Calculated properties

Compound, System, Method, Remark, Electron optical mass [m₀], Unscreened plasma energy ħω_p [eV]
In₂O₃ (Ia-3) doped with antimony to 4.8×10²⁰ cm⁻³ (1.56% of the indium sites), "periodic array of neutral dopants, site beside 6 O, at the undoped r2SCAN lattice, no spin-orbit coupling", r2SCAN, the same calculation in HSE06 missed its lab check, 0.382, 1.86
bromine-doped 2H-WSe₂ (P63/mmc) at a doping level of 3.2×10²⁰ atoms/cm³ (1% Se-site substitution), "bulk layered crystal, periodic array of neutral dopants, at the undoped r2SCAN+rVV10 lattice, no spin-orbit coupling", r²SCAN on r²SCAN+rVV10 geometries, the same calculation in HSE06 missed its lab check, 0.647, 0.829
BP (F-43m) with 6.25% of the B atoms replaced by C (2.7×10²¹ cm⁻³), "periodic array of neutral dopants, at the undoped r2SCAN lattice, no spin-orbit coupling", LAK on r²SCAN geometries, the same calculation in HSE06 missed its lab check, 0.467, 2.81
"Cl-substituted γ-InSe (R3m, 6.25% Cl on the Se site, 1.1×10²¹ cm⁻³)", "bulk layered crystal, periodic array of neutral dopants, site beside 3 In (in its layer's upper half, along z), at the undoped r2SCAN+rVV10 lattice, no spin-orbit coupling", r²SCAN on r²SCAN+rVV10 geometries, the same calculation in HSE06 missed its lab check; the band is ill-defined at some k-points; the sampled k-points may miss some valleys, 0.425, 1.86
InSb (F-43m) with Se on 1.56% of the Sb sites (2.3×10²⁰ cm⁻³), "periodic array of neutral dopants, at the undoped r2SCAN+rVV10 lattice, no spin-orbit coupling", LAK on r²SCAN geometries, the same calculation in HSE06 missed its lab check; the band is ill-defined at some k-points; the sampled k-points may miss some valleys, 0.167, 1.36
InGaZnO4 (R3m) with Ti on 25% of the Zn sites (3.1×10²¹ cm⁻³), "crystal with Ga and Zn in separate layers, periodic array of neutral dopants, at the undoped r2SCAN lattice, site symmetry m, no spin-orbit coupling", r2SCAN, "the same calculation in HSE06 missed its lab check; another form is close in energy, and other methods may prefer it", 0.668, 2.52
bulk ZnTe (F-43m) in which 1.56% of the tellurium sites are occupied by bromine (impurity density 2.8×10²⁰ cm⁻³), "periodic array of neutral dopants, at the undoped r2SCAN+rVV10 lattice, no spin-orbit coupling", LAK on r²SCAN geometries, the same calculation in HSE06 missed its lab check; the sampled k-points may miss some valleys, 0.238, 1.27
2H-WSe2 (P63/mmc) with Cl on 1.56% of the Se sites (5.0×10²⁰ cm⁻³), "bulk layered crystal, periodic array of neutral dopants, at the undoped r2SCAN+rVV10 lattice, no spin-orbit coupling", r²SCAN on r²SCAN+rVV10 geometries, the same calculation in HSE06 missed its lab check, 0.600, 1.08